Simulation summary

Crystal; Case; Method; Remark; Result
methylated amorphous SiO2 (a model of SiOCH), with 2.8 Si-CH3 and 1.4 OH per nm²; reaction acetone → C3H6O(CH3)* (in which the surface's Si-C bond parts, with what it took from the surface in brackets), 1.45 nm² cell, gas at 10 Pa; transition-state theory on r²SCAN+rVV10; "this method missed its lab check on sticking probabilities; one patch of a glass that a learned potential made; the slab may have a lower form; with estimated vibrations"; "log10 of the site-normalized net reaction rate in s⁻¹ at 150 °C, with competing channels neglected -26.7; log10 of the site-normalized net reaction rate in s⁻¹ at 250 °C, with competing channels neglected -21.7; log10 of the site-normalized net reaction rate in s⁻¹ at 350 °C, with competing channels neglected -18.3; log10 of the site-normalized net reaction rate in s⁻¹ at 450 °C, with competing channels neglected -15.8"
clean W(110); "reaction Mo(NtBu)2(NMe2)2 → Mo(NtBu)2(NMe2)* + NMe2* (Mo(NtBu)2(NMe2)2 = bis(tert-butylimido)bis(dimethylamido)molybdenum) at a full inhibitor layer of trimethoxy(propyl)silane (bound by Si(nPr)(OMe)3 → SiC5H13O2* + CH2O* + ½ H2; 2.0 per nm²), less one molecule per cell,, supercell area 1.48 nm², p_gas = 10 Pa"; transition-state theory on optB88-vdW//r²SCAN+rVV10; "not checked against measurements; a higher saddle may lie on the way; an unconfirmed saddle; the product can fall back, so it assumes a further step that takes 1 s; the reference layer relaxed to a lower form; with estimated vibrations"; "log10 of the site-normalized net reaction rate in s⁻¹ at 150 °C, with competing channels neglected -1.3; log10 of the site-normalized net reaction rate in s⁻¹ at 250 °C, with competing channels neglected -3.8; log10 of the site-normalized net reaction rate in s⁻¹ at 350 °C, with competing channels neglected -6.4"
amorphous Al2O3 with 7.2 OH/nm²; "reaction [C6H6N]* + Mo(CO)6 → [C6H6N]Mo(CO)5* + CO at a full inhibitor layer of aniline (bound by aniline + OH* → C6H6N* + H2O; 4.5 per nm²), less one molecule per cell,, supercell area 1.11 nm², p_gas = 10 Pa"; transition-state theory on r²SCAN+rVV10; "not checked against measurements; one patch of a glass that a learned potential made; the slab has a lower form; with estimated vibrations"; "log10 of the site-normalized net reaction rate in s⁻¹ at 150 °C, with competing channels neglected -15.8; log10 of the site-normalized net reaction rate in s⁻¹ at 250 °C, with competing channels neglected -12.8; log10 of the site-normalized net reaction rate in s⁻¹ at 350 °C, with competing channels neglected -10.8"
clean Ru(0001); "reaction tBuCOOH → O2CtBu* + H* (by O-H scission; tBuCOOH = pivalic acid), supercell area 1.01 nm², p_gas = 10 Pa"; transition-state theory on rev-vdW-DF2//r²SCAN+rVV10; "this method missed its lab check on sticking probabilities; assumes that the H is carried off"; "log10 of the site-normalized net reaction rate in s⁻¹ at 150 °C, with competing channels neglected 4.4; log10 of the site-normalized net reaction rate in s⁻¹ at 250 °C, with competing channels neglected 4.4; log10 of the site-normalized net reaction rate in s⁻¹ at 350 °C, with competing channels neglected 4.3; log10 of the site-normalized net reaction rate in s⁻¹ at 450 °C, with competing channels neglected 4.2"
amorphous HfO2 with 6.7 OH/nm²; reaction Ti(NMe2)4 → Ti(NMe2)3* + NMe2* (Ti(NMe2)4 = tetrakis(dimethylamido)titanium), supercell area 1.19 nm², p_gas = 10 Pa; transition-state theory on rev-vdW-DF2//r²SCAN+rVV10; "this method missed its lab check on sticking probabilities; a lower path may exist; includes a rearrangement of the surface; one patch of a glass that a learned potential made; the product can fall back, so it assumes a further step that takes 1 s; with estimated vibrations"; "log10 of the site-normalized net reaction rate in s⁻¹ at 150 °C, with competing channels neglected -15.8; log10 of the site-normalized net reaction rate in s⁻¹ at 250 °C, with competing channels neglected -16.4; log10 of the site-normalized net reaction rate in s⁻¹ at 350 °C, with competing channels neglected -16.8; log10 of the site-normalized net reaction rate in s⁻¹ at 450 °C, with competing channels neglected -17.1"
non-crystalline Si3N4 with 4.3 surface NH2 and 4.3 surface NH per square nanometer; "reaction RuO4 → RuO4* (in which the surface's Si-N bond parts) at a full inhibitor layer of octylphosphonic acid (bound by OctPO3H2 + NH2* → PC8H18O3* + NH3; 4.3 per nm²), less one molecule per cell,, supercell area 1.16 nm², p_gas = 10 Pa"; transition-state theory on rev-vdW-DF2//r²SCAN+rVV10; "not checked against measurements; a structure isn't fully relaxed; from a constrained structure, not a true saddle; its edge-sharing tetrahedra may be unusually reactive; its electronic state is in doubt; one patch of a glass that a learned potential made; other bonds change too; the final products' energy is unknown; the reference layer relaxed to a lower form; the slab has a lower form; with estimated vibrations"; "log10 of the site-normalized net reaction rate in s⁻¹ at 150 °C, with competing channels neglected -64.6; log10 of the site-normalized net reaction rate in s⁻¹ at 250 °C, with competing channels neglected -52.1; log10 of the site-normalized net reaction rate in s⁻¹ at 350 °C, with competing channels neglected -43.5"
bare TiN(100); "reaction C4H9S* + H2O → BuSH + OH* at a full inhibitor layer of butanethiol (bound by BuSH → C4H9S* + ½ H2; 5.6 per nm²), 1.78 nm² cell, gas at 10 Pa"; transition-state theory on optB88-vdW//r²SCAN+rVV10; "r2SCAN+rVV10 missed its lab check on layers' densities and losses; includes a rearrangement of the surface; the loss may only thin the layer"; "log10 of the site-normalized net reaction rate in s⁻¹ at 150 °C, with competing channels neglected 4.6; log10 of the site-normalized net reaction rate in s⁻¹ at 250 °C, with competing channels neglected 4.7; log10 of the site-normalized net reaction rate in s⁻¹ at 350 °C, with competing channels neglected 4.6; log10 of the site-normalized net reaction rate in s⁻¹ at 450 °C, with competing channels neglected 4.5"